DFT results

hexagonal Sr<sub>2</sub>CuZn<sub>2</sub>P<sub>3</sub> in #194 (at 300 K) was studied in DFT-r2SCAN, where its wavenumber below which modes carry 50% of the heat in a polycrystal with 100 nm grains equals 80 1/cm and its wavenumber below which modes carry 90% of the heat in a polycrystal with 100 nm grains equals 127 1/cm.
orthorhombic IrF<sub>4</sub> in #43 was studied in r2SCAN and HSE06, where its max. polar LO freq. equals 713 1/cm.